DFT results

Crystal; Case; Functional; Remark; Result
Mn 2-mer on clean Si(100) reconstructed p(2×2) with buckled dimers; most stable cluster geometry obtained, surface reaction not included; r2SCAN+rVV10; this method missed its lab check; average binding energy per atom of the supported cluster, free-atom reference (positive = bound) 3.11 eV
Sb 4-mer on clean Ge(100) reconstructed p(2×2) with buckled dimers; most stable cluster geometry obtained, surface reaction not included; r2SCAN+rVV10; this method missed its lab check; "average binding energy per atom of the supported cluster, free-atom reference (positive = bound) 3.22 eV; fragmentation energy into adsorbed clusters of 2 and 2 atoms -0.20 eV"
Nb_2 cluster on the clean GaAs(110) surface; most stable cluster geometry obtained, surface reaction not included; rev-vdW-DF2; "the same calculation in r2SCAN+rVV10 missed its lab check; an atom lies within the surface; rests on an intact structure that is metastable against reacting with the surface; the program warned about an electronic state"; average binding energy per atom of the supported cluster, free-atom reference (positive = bound) 5.48 eV
Pt_4 on clean rutile TiO2(110); most stable cluster geometry obtained, surface reaction not included; DFT-PBEsol; "the same calculation in r2SCAN+rVV10 missed its lab check; the program warned about an electronic state; depends on the slab's thickness"; average binding energy per atom of the supported cluster, free-atom reference (positive = bound) 4.37 eV
a 2-atom Sb cluster on monolayer 1T-PtSe2; lowest form found, unreacted with the surface; HSE06+D3(BJ)//r2SCAN+rVV10; the same calculation in r2SCAN+rVV10 missed its lab check; average binding energy per atom of the supported cluster, free-atom reference (positive = bound) 1.87 eV
Pt ad-cluster of 4 atoms on Rh(111); most stable cluster geometry obtained, surface reaction not included; DFT-PBEsol; "the same calculation in r2SCAN+rVV10 missed its lab check; a larger cell may hold a lower, longer shape; the program warned about an electronic state"; average binding energy per atom of the supported cluster, free-atom reference (positive = bound) 5.72 eV
Fe_2 cluster supported on a MoTe2 monolayer; most stable cluster geometry obtained, surface reaction not included; HSE06+D3(BJ)//r2SCAN+rVV10; "the same calculation in r2SCAN+rVV10 missed its lab check; an atom lies within the surface; rests on an intact structure that is metastable against reacting with the surface"; average binding energy per atom of the supported cluster, free-atom reference (positive = bound) 1.72 eV
Sn_4 cluster supported on a MoSe2 monolayer; most stable cluster geometry obtained, surface reaction not included; r2SCAN+rVV10 in VASP; "this method missed its lab check; a much lower form may have been missed; the heaped form may be barely stable, or a saddle; the flat form isn't level"; average binding energy per atom of the supported cluster, free-atom reference (positive = bound) 2.48 eV
clean α-MoO3(010) surface with an adsorbed Co_2 cluster; most stable cluster geometry obtained, surface reaction not included; r2SCAN+rVV10; "this method missed its lab check; may include a change of the surface itself; an atom lies within the surface"; average binding energy per atom of the supported cluster, free-atom reference (positive = bound) 3.98 eV